Computed values

isolated system of one neutral iron atom and one neutral arsenic atom, lowest-energy electronic state found; scalar-relativistic r2SCAN; HOMO level at 0.25 Å separation: -3.65 eV; HOMO level at 0.3 Å separation: -4.63 eV; HOMO level at 0.35 Å separation: -2.01 eV; HOMO level at 0.4 Å separation: -2.71 eV; HOMO level at 0.45 Å separation: -2.45 eV; HOMO level at 0.5 Å separation: -2.23 eV
hydroxylated monoclinic ZrO2(-111) with 4.5 bridging OH nm⁻², reaction O-H* + Ru(EtCp)2 → O-Ru(EtCp)* + EtCpH (Ru(EtCp)2 = bis(ethylcyclopentadienyl)ruthenium) at a full inhibitor layer of acetic acid (bound by AcOH + OH* → C2H3O2* + H2O; 4.5 per nm²), less one molecule per cell,, in-plane cell area 1.33 nm²; r2SCAN+rVV10; Bader charge of the reacting O atom at the transition state: -1.25 e; Bader charge of the reacting H atom at the transition state: 0.39 e; Bader charge of the reacting Ru atom at the transition state: 0.82 e; Bader charge of the reacting C atom at the transition state: -0.23 e